Simulation summary

V₂Pd₁₃ [P1̄, No. 2]
functional: r2SCAN
vanadium 3d occupation number per atom: 3.6
centroid of the occupied V 3d PDOS (EF = 0): -2.15 eV
palladium 4d occupation number per atom: 9.3
centroid of the occupied Pd 4d PDOS (EF = 0): -2.82 eV

NaNpWO₄(SO₄) [C2, No. 5]
functional: r²SCAN shifted to the HSE06 gap
photon energy at which the direct absorption coefficient reaches 1 μm⁻¹: 3.20 eV
calculated absorption onset relative to the band gap: 0.08 eV
photon energy at which the direct absorption coefficient reaches 10 μm⁻¹: 3.43 eV
direct optical absorption coefficient α at λ = 589 nm: 0.00 per μm
maximum theoretical PV efficiency for a 0.5-micrometer-thick absorber (direct absorption only): 2.8 %

ZnTe [P4₂/mnm, No. 136]
functional: r²SCAN+rVV10
minimum zinc–tellurium bond distance d_min: 2.61 Å

NaCl-type CuCl
functional: r2SCAN
avg. Bader vol. (Cu): 12.1 Å³
avg. Bader vol. (Cl): 20.7 Å³